Simulation summary

LaPd₆Au₅ [Immm, orthorhombic]
functional: DFT (r2SCAN)
CIE L*: 78
colour parameter a*: 2
b* value: 0.00
C* value in CIELAB color space: 2

Ba₂CrPuO₆ [Fm3̄m, cubic]
functional: r²SCAN+U
atomic volume: 14.2 Å³/atom

MgAuZn3 [P21/m]
functional: DFT (r2SCAN)
energy width ΔE of the hyperbolic window: 0.00 eV
mean interband ε″ (800–2500 nm): 65

Fr₂PdC₂ [P3̄m1, trigonal]
functional: r²SCAN shifted to the HSE06 gap
theoretical absorption onset energy minus bandgap: 0.00 eV
direct optical absorption onset E_onset at 10 μm⁻¹: 2.59 eV
direct absorption coefficient at 589 nm: 0.00 per μm
photovoltaic efficiency limit of a 0.5 μm film from direct optical transitions: 11.9 %